HSE06 on r2SCAN geometries run on amorphous InGaZnO4 cooled from the melt at 3 K/ps, Zn atom (bonded to 4 O; 2.72 Å from the defect) at interstitial H (charge -1; as H on metal; nearest metals Zn at 1.6 Å, Zn at 1.9 Å, In at 2.5 Å, Zn at 2.7 Å and In at 2.8 Å) (remark: such values missed their lab check; a learned potential made the glass; usually not the lowest form at this charge; includes a lasting rearrangement of the glass) finished: zinc-67 quadrupolar coupling C_Q = 11.9 MHz